TiVGe (I4/mmm, No. 139) (+1% axial strain along [100] at fixed cross-section) was studied in MACE-MPA-0 (machine-learned potential), where its lowest optical phonon at the zone centre (negative if imaginary) equals 125.5 cm⁻¹.

SrPt2ZnCd (I-4m2) was studied in PET-OMAD-S (machine-learned potential), where its formation energy equals -0.54 eV per atom.

ordered Cd0.5Mg0.5Se (Pmc2_1, No. 26) was studied in HSE12s, where its lowest optical phonon at the zone centre (negative if imaginary) equals 38.58 cm⁻¹.

Ti3Ir2NiAl3 (P-62m, No. 189) was studied in BLYP, where its formation energy equals -0.85 eV per atom.

GaB2As3 (P3m1, No. 156) was studied in DFT-PBEsol, where its volume equals 16.3 Å³ per atom.

Within DFT (LDA), ordered Cs0.2Rb0.2Li0.6I (Cm, No. 8) is found to have a theoretical band gap of 3.67 eV.

Within DFT-PBEsol, ordered Co2Hf0.5Zr0.5Si2 (Cmmm, No. 65) is found to have a volume of 13.1 Å³ per atom.

Pb2Ge2STe3 (R3m) (+3.6% biaxial strain in the (0001) plane) was studied in DFT (r2SCAN), where its theoretical band gap equals 0.94 eV.

Within mBEEF, LuScSe2 (R3m, No. 160) is found to have a density of states within about 0.2 eV of the Fermi level of 0.314 states/eV per atom and a mean Fermi velocity of 3.101 10⁵ m/s.

zinc aluminum telluride (ZnAl2Te4) (P-42m, No. 111) was studied in DFT-PBEsol, where its volume equals 29.7 Å³ per atom.

Within CHGNet 0.3.0 (machine-learned potential), Mn2CoIn (F-43m, No. 216) ((111) in-plane biaxial strain of -1.5%, no out-of-plane cell relaxation) (remark: not the ground state) is found to have a lowest optical phonon at the zone centre (negative if imaginary) of 139.0 cm⁻¹.

Within HSEsol, CaZn2AlSi (Imm2, No. 44) is found to have a density of states within about 0.2 eV of the Fermi level of 0.166 states/eV per atom, a shear modulus (Hill average) of 55.80 GPa, a Young's modulus (Hill average) of 133.6 GPa, a Poisson's ratio (Hill average) of 0.197, a longitudinal speed of sound in a polycrystal of 5.975 km/s and a transverse speed of sound in a polycrystal of 3.670 km/s.